Simulation summary

DFT (PBEsol) predicts that MgZr3Cu2NiAl2 (Amm2) (remark: without LO-TO splitting) has a highest-frequency Γ mode without LO–TO splitting of 361 1/cm. MACE-MPA-0 (machine-learned potential) predicts that RuCu4Al3 (P3m1, trigonal) has a lowest optical phonon frequency at Γ (imaginary shown as negative) of 44.78 1/cm. HSE06 hybrid DFT gives SrZrO3 (Pnma, orthorhombic) (sheared by +2.25% between the [010] and [100] axes) a calculated band-gap energy of 5.29 eV. r2SCAN meta-GGA gives RbCsCaH4 (I4mm, tetragonal) (remark: without LO-TO splitting) a highest-frequency Γ mode without LO–TO splitting of 1095 1/cm. LDA (VWN) gives Hf2CN (Pnnm, orthorhombic) a density of states within about 0.2 eV of the Fermi energy of 0.324 states/eV per atom. HSE06 hybrid DFT predicts that RuNiSn4 (R-3m, rhombohedral) has a V/N of 20.4 Å^3/atom. DD-RSH-CAM gives RhGaS (Pmn21, orthorhombic) a calculated minimum direct band gap of 0.751 eV. PET-OMAD-S (machine-learned potential) gives SrCaAuSb (F-43m, cubic) a speed of sound (longitudinal, polycrystalline) of 3.313 km/s, a shear sound speed (polycrystalline) of 1.811 km/s and a ΘD (elastic) of 200.0 K.